According to HSE06, Ta2TiO7 [#2] has a formation energy of -3.03 eV/atom.

At the r2SCAN level, the (100) surface of Lu2MgO4 [Fd-3m] shows a surface energy of 1.23 J/m2.